Computed values

[DFT (LDA)] trigonal W2Mo2Se3Te5 [P3m1], -1% [0001] uniaxial strain (remark: doubtful): hole effective mass (harmonic mean over directions) = 0.723 mₑ
[DFT-PBE] tetragonal ordered Hf0.25Zr0.75S2 [P-4m2] (remark: doubtful): hole effective mass (harmonic mean over directions) = 0.368 mₑ
[DFT-PBEsol] rhombohedral ZnHfO3 [R3c] (remark: doubtful): hole effective mass (harmonic mean over directions) = 2.791 mₑ
[DFT-PBEsol] InSbOF5 [C2/m], +4.5% shear strain between [001] and [010] (remark: doubtful): hole effective mass (harmonic mean over directions) = 2.187 mₑ